Calculated properties

When an In atom (bonded to 5 O; 3.53 Å from the defect) at an O vacancy holding one H (charge -1; as H on metal; the missing O was bonded to 1 Ga and 2 Zn; nearest metals Ga at 1.8 Å, Zn at 2.1 Å, Zn at 2.6 Å, In at 2.9 Å and Ga at 3.1 Å) in low-density a-InGaZnO4 (ρ = 5.53 g/cm³) is calculated with HSE06 on r²SCAN geometries (remark: such values missed their lab check, which had only other elements; a learned potential made the glass; the structure isn't a minimum in HSE06; it may ionize in a larger cell; metals trap two of the electrons, and in HSE06 such forms are almost never as stable as charge +1; includes a lasting rearrangement of the glass), the quadrupole coupling C_Q of ¹¹⁵In is -238 MHz.